First-principles data

Crystal & Space group & Functional & E_f [eV atom⁻¹] \\
\hline
CuGa2LiS2Se2 & C2 & HSE06 & -0.88 \\